We ran DFT-PBEsol on ZrWCoSi2 (I-4m2) (+3% biaxial strain in the (001) plane, other dimensions held) and found that its mean density of states in a window of roughly ±0.2 eV centred on EF is 1.005 states/eV per atom, its spin polarisation in the vicinity of the Fermi level is -31.14 %, its maximum atom-resolved spin moment is 0.818 μ_B, its elastic strain energy is 30.89 meV/atom and its mean in-plane normal stress in the tension-positive convention is 10.17 GPa.